When a Ga atom (bonded to 4 O; 3.91 Å from the defect) at interstitial H (charge -1; as H on metal; nearest metals Zn at 1.8 Å, In at 2.0 Å, Zn at 2.0 Å, Ga at 3.1 Å and Zn at 3.6 Å) in amorphous In-Ga-Zn oxide (In:Ga:Zn = 1:3:2) is calculated with LAK on r²SCAN geometries (remark: such values missed their lab check; a learned potential made the glass; usually not the lowest form at this charge; includes a lasting rearrangement of the glass), the ⁷¹Ga quadrupole coupling C_Q (eQV_zz/h) is 16.9 MHz.
When a Ga atom (neighbours O at 1.87, 1.88, 2.00 and 2.08 Å; H at 1.77 Å; nearest metal Ga at 2.87 Å; 1.77 Å from the defect) at an O vacancy holding two H (charge +2; as one H on metal and a hydroxyl; the missing O was bonded to 3 Ga; nearest metals Ga at 1.8 Å, Ga at 1.8 Å, Ga at 2.3 Å, Ga at 2.9 Å and Ga at 3.3 Å) in am-Ga2O3 is calculated with r²SCAN (remark: such values missed their lab check; a learned potential made the glass), the ⁷¹Ga quadrupole coupling C_Q (eQV_zz/h) is -14.8 MHz and the EFG asymmetry parameter η is 0.74.
We ran HSE06 on r²SCAN geometries on a Ga atom (bonded to 4 O; 3.30 Å from the defect) at an O vacancy with one H 3.4 Å away (charge +1; as H on metal; the missing O was bonded to 2 Ga and 1 Zn; the metals nearest to the vacant site are Ga at 1.7 Å, Ga at 2.0 Å, Zn at 2.1 Å, Ga at 3.3 Å and Zn at 3.4 Å) in amorphous Ga-Zn mixed oxide with a molar Ga-to-Zn ratio of 2:1 (remark: such values missed their lab check; a learned potential made the glass; the sign means little, as η is near 1) and found that its ⁷¹Ga quadrupole coupling C_Q (eQV_zz/h) is 17.1 MHz.
When a Ga atom (bonded to 5 O at 1.87 to 2.10 Å) in amorphous In-Ga mixed oxide with a molar In-to-Ga ratio of 1:5 (undefected host, quenched structure no. 7) is calculated with LAK on r²SCAN geometries (remark: such values missed their lab check; a learned potential made the glass), the ⁷¹Ga quadrupole coupling C_Q (eQV_zz/h) is 21.0 MHz.
We ran LAK on r²SCAN geometries on a Ga atom (bonded to 4 O; 3.38 Å from the defect) at an O vacancy holding two H (charge +2; as one H on metal and a hydroxyl; the missing O was bonded to 1 Ga and 3 Zn; nearest metals Zn at 1.7 Å, Zn at 2.0 Å, Zn at 2.9 Å, Ga at 3.0 Å and Zn at 3.1 Å) in amorphous Ga-Zn mixed oxide with a molar Ga-to-Zn ratio of 1:2 (remark: such values missed their lab check; a learned potential made the glass; includes a lasting rearrangement of the glass) and found that its ⁷¹Ga quadrupole coupling C_Q (eQV_zz/h) is 16.1 MHz.
We ran HSE06 on r²SCAN geometries on a Ga atom (with a share of the trapped electrons; neighbours O at 1.86, 1.94 and 2.00 Å; nearest metal Ga at 2.49 Å; 2.25 Å from the defect) at an O vacancy (charge 0; the missing O was bonded to 3 Ga; nearest metals Ga at 2.2 Å, Ga at 2.3 Å, Ga at 2.3 Å, Zn at 2.8 Å and Ga at 3.1 Å) in amorphous indium gallium zinc oxide with an atomic ratio of In:Ga:Zn = 1:4:1 (remark: such values missed their lab check; a learned potential made the glass; includes a lasting rearrangement of the glass) and found that its ⁷¹Ga quadrupole coupling C_Q (eQV_zz/h) is -23.0 MHz and its EFG asymmetry parameter η is 0.63.
When a Ga atom (bonded to 4 O at 1.81 to 1.94 Å) in amorphous Ga-Zn mixed oxide with a molar Ga-to-Zn ratio of 1:5 (undefected host, quenched structure no. 4) is calculated with r²SCAN with semicore states (remark: such values missed their lab check; a learned potential made the glass), the ⁷¹Ga quadrupole coupling C_Q (eQV_zz/h) is 23.3 MHz.
We ran LAK on r²SCAN geometries on a Ga atom (bonded to 4 O at 1.82 to 1.89 Å) (the lower in coupling of 2 such) in amorphous indium gallium zinc oxide with an atomic ratio of In:Ga:Zn = 3:2:1 (undefected host, quenched structure no. 5) (remark: such values missed their lab check; a learned potential made the glass) and found that its ⁷¹Ga quadrupole coupling C_Q (eQV_zz/h) is -20.5 MHz.
When a Ga atom (bonded to 4 O; to 5 O without the defect; 3.71 Å from the defect) at an O vacancy holding two H (charge 0; as two H on metals; the missing O was bonded to 3 In and 1 Ga; nearest metals Ga at 1.9 Å, In at 2.3 Å, In at 2.4 Å, In at 2.8 Å and Zn at 3.3 Å) in low-density a-InGaZnO4 model with ρ = 5.53 g·cm⁻³ is calculated with HSE06 on r²SCAN geometries (remark: such values missed their lab check; a learned potential made the glass; includes a lasting rearrangement of the glass), the ⁷¹Ga quadrupole coupling C_Q (eQV_zz/h) is 14.9 MHz.
We ran LAK on r²SCAN geometries on a Ga atom (bonded to 5 O at 1.82 to 2.29 Å) in amorphous In-Ga mixed oxide with a molar In-to-Ga ratio of 1:2 (undefected host, quenched structure no. 3) (remark: such values missed their lab check; a learned potential made the glass; the sign means little, as η is near 1) and found that its ⁷¹Ga quadrupole coupling C_Q (eQV_zz/h) is -23.6 MHz.
When a Ga atom (bonded to 5 O; to 6 O without the defect; 3.77 Å from the defect) at interstitial H (charge +1; as a hydroxyl; nearest metals Ga at 2.3 Å, Ga at 2.3 Å, Ga at 2.5 Å, Ga at 3.3 Å and Ga at 3.3 Å) in amorphous Ga-Zn mixed oxide with a molar Ga-to-Zn ratio of 5:1 is calculated with LAK on r²SCAN geometries (remark: such values missed their lab check; a learned potential made the glass), the ⁷¹Ga quadrupole coupling C_Q (eQV_zz/h) is -14.7 MHz.
When a Ga atom (bonded to 4 O at 1.82 to 1.94 Å) in amorphous indium gallium zinc oxide with an atomic ratio of In:Ga:Zn = 5:1:6 (undefected host, quenched structure no. 5) is calculated with r²SCAN with semicore states (remark: such values missed their lab check; a learned potential made the glass), the ⁷¹Ga quadrupole coupling C_Q (eQV_zz/h) is 24.0 MHz.
We ran r²SCAN on a Ga atom (bonded to 4 O; to 5 O without the defect; 2.79 Å from the defect) at an O vacancy (charge +2; the missing O was bonded to 2 In and 1 Ga; nearest metals In at 2.1 Å, In at 2.4 Å, Ga at 2.8 Å, Ga at 3.1 Å and Zn at 3.3 Å) in amorphous In-Ga-Zn oxide (In:Ga:Zn = 2:3:1) (remark: such values missed their lab check; a learned potential made the glass; includes a lasting rearrangement of the glass) and found that its ⁷¹Ga quadrupole coupling C_Q (eQV_zz/h) is 17.7 MHz and its EFG asymmetry parameter η is 0.23.
When a Ga atom (bonded to 4 O; 2.93 Å from the defect) at an O vacancy (charge 0; the missing O was bonded to 2 Ga and 1 Zn; nearest metals Ga at 1.7 Å, Zn at 1.9 Å, Ga at 2.9 Å, Ga at 3.0 Å and Ga at 3.6 Å) in amorphous Ga-Zn mixed oxide with a molar Ga-to-Zn ratio of 1:1 is calculated with r²SCAN (remark: such values missed their lab check; a learned potential made the glass; includes a lasting rearrangement of the glass), the ⁷¹Ga quadrupole coupling C_Q (eQV_zz/h) is 16.0 MHz and the EFG asymmetry parameter η is 0.26.
We ran HSE06 on r²SCAN geometries on a Ga atom (with a share of the trapped electrons; neighbours O at 1.94, 1.95, 1.97 and 2.19 Å; nearest metal In at 2.81 Å; 1.69 Å from the defect) at an O vacancy with one H 2.6 Å away (charge -1; as H on metal; the missing O was bonded to 3 In and 1 Zn; the metals nearest to the vacant site are Ga at 1.7 Å, In at 1.7 Å, In at 2.5 Å, In at 2.9 Å and Zn at 3.2 Å) in amorphous In-Ga-Zn oxide (In:Ga:Zn = 4:1:1) (remark: such values missed their lab check; a learned potential made the glass; metals trap two of the electrons, and in HSE06 such forms are almost never as stable as charge +1; the sign means little, as η is near 1) and found that its ⁷¹Ga quadrupole coupling C_Q (eQV_zz/h) is 9.0 MHz and its EFG asymmetry parameter η is 0.83.
When a Ga atom (bonded to 4 O; 3.72 Å from the defect) at interstitial H (charge -1; as H on metal; nearest metals In at 1.8 Å, In at 2.0 Å, Ga at 3.1 Å, Ga at 3.5 Å and Ga at 3.7 Å) in amorphous In-Ga mixed oxide with a molar In-to-Ga ratio of 1:1 is calculated with HSE06 on r²SCAN geometries (remark: such values missed their lab check; a learned potential made the glass; usually not the lowest form at this charge), the ⁷¹Ga quadrupole coupling C_Q (eQV_zz/h) is -15.1 MHz.
We ran LAK on r²SCAN geometries on a Ga atom (bonded to 4 O at 1.80 to 1.95 Å) in amorphous In-Ga-Zn oxide (In:Ga:Zn = 1:2:1) (defect-free, quenched sample 7) (remark: such values missed their lab check; a learned potential made the glass) and found that its ⁷¹Ga quadrupole coupling C_Q (eQV_zz/h) is -20.4 MHz.
We ran LAK on r²SCAN geometries on a Ga atom (bonded to 5 O; 3.79 Å from the defect) at an O vacancy with one H 2.3 Å away (charge -1; as H on metal; the missing O was bonded to 2 In and 1 Zn; the metals nearest to the vacant site are In at 1.6 Å, In at 1.8 Å, Zn at 2.3 Å, Zn at 2.8 Å and Zn at 3.3 Å) in amorphous indium gallium zinc oxide with an atomic ratio of In:Ga:Zn = 2:1:2 (remark: such values missed their lab check; a learned potential made the glass; metals trap two of the electrons, and in HSE06 such forms are almost never as stable as charge +1) and found that its ⁷¹Ga quadrupole coupling C_Q (eQV_zz/h) is -18.9 MHz.